amorphous SiO2 surface bearing 4.1 OH groups per nm², (tert-butyl)phosphine adsorbed, 1.45 nm² surface unit cell by HSE06-D3(BJ)//r2SCAN+rVV10 (remark: not checked against measurements; one patch of a glass that a learned potential made; the slab has a lower form) => adsorption energy of the intact molecule, negative when bound -0.98 eV
Cu2O(100) with 5.6 bridging OH per nm² (a model of copper's native oxide), pentakis(dimethylamido)tantalum adsorbed, 1.43 nm² cell by HSE06-D3(BJ)//r2SCAN+rVV10 (remark: not checked against measurements) => adsorption energy of the intact molecule, negative when bound -1.31 eV
clean Cu(111) surface, tetrakis(dimethylamido)hafnium adsorbed on a full inhibitor layer of pyrrole (bound by pyrrole → C4H4N* + ½ H2; 4.0 per nm²), less one molecule per cell,, 1.48 nm² surface unit cell by rev-vdW-DF2//r2SCAN+rVV10 (remark: not checked against measurements; the inhibitors move aside, over an unknown barrier) => adsorption energy of the intact molecule, negative when bound -0.96 eV
model Ru native oxide: disordered RuO2 overlayer on Ru(0001), 3.8 OH per nm², MoCl5 adsorbed on a full inhibitor layer of bis(dimethylamino)dimethylsilane (bound by SiMe2(NMe2)2 + H* → SiC4H12N* + C2H7N; 1.9 per nm²), less one molecule per cell,, 1.57 nm² surface unit cell by optB88-vdW//r2SCAN+rVV10 (remark: not checked against measurements; includes a rearrangement of the surface; its electronic state is in doubt; one patch of a glass that a learned potential made) => adsorption energy of the intact molecule, negative when bound -2.98 eV
amorphous HfO2 surface bearing 6.7 OH groups per nm², ethanol adsorbed, 1.19 nm² surface unit cell by r2SCAN+rVV10 (remark: not checked against measurements; one patch of a glass that a learned potential made) => adsorption energy of the intact molecule, negative when bound -1.20 eV
clean Ru(0001) surface, tetrakis(dimethylamido)hafnium adsorbed on a full inhibitor layer of butylamine (bound by BuNH2 → C4H10N* + ½ H2; 2.5 per nm²), less one molecule per cell,, 1.57 nm² surface unit cell by rev-vdW-DF2//r2SCAN+rVV10 (remark: not checked against measurements) => adsorption energy of the intact molecule, negative when bound -1.30 eV
amorphous Al2O3 surface bearing 7.2 OH groups per nm², tricarbonyl(cycloheptatriene)molybdenum adsorbed on a full inhibitor layer of acetic acid (bound by AcOH + OH* → C2H3O2* + H2O; 5.4 per nm²), 1.11 nm² surface unit cell by HSE06-D3(BJ)//r2SCAN+rVV10 (remark: not checked against measurements; one patch of a glass that a learned potential made; the reference layer relaxed to a lower form; the slab has a lower form) => adsorption energy of the intact molecule, negative when bound -0.72 eV
bare Si0.5Ge0.5(100), with buckled dimers (p(2×2)), AsH3 adsorbed, 1.22 nm² cell by r2SCAN+rVV10 (remark: not checked against measurements; one random arrangement of the alloy) => adsorption energy of the intact molecule, negative when bound -0.98 eV
clean Pt(111) surface, tricarbonyl(trimethylenemethane)ruthenium adsorbed on a full inhibitor layer of (dimethylamino)trimethylsilane (bound by SiMe3(NMe2) → SiC5H14N* + ½ H2; 1.8 per nm²), less one molecule per cell,, 1.67 nm² surface unit cell by optB88-vdW//r2SCAN+rVV10 (remark: not checked against measurements) => adsorption energy of the intact molecule, negative when bound -3.52 eV
clean Mo(110) surface, MoCl5 adsorbed on a full inhibitor layer of butanethiol (bound by BuSH → C4H9S* + ½ H2; 5.9 per nm²), 1.54 nm² surface unit cell by rev-vdW-DF2//r2SCAN+rVV10 (remark: not checked against measurements; it binds more strongly between the inhibitors; the adsorbed precursor is ionized, so this holds only at about one per cell) => adsorption energy of the intact molecule, negative when bound -1.33 eV
amorphous Ta2O5 surface bearing 4.7 OH groups per nm², tetraisopropoxohafnium adsorbed, 1.27 nm² surface unit cell by r2SCAN+rVV10 (remark: not checked against measurements; one patch of a glass that a learned potential made; the adsorbed molecule has a nearly broken bond; the slab has a lower form) => adsorption energy of the intact molecule, negative when bound -3.01 eV
clean Co(0001) surface, acetic acid adsorbed, 0.84 nm² surface unit cell by optB88-vdW//r2SCAN+rVV10 (remark: not checked against measurements) => adsorption energy of the intact molecule, negative when bound -0.77 eV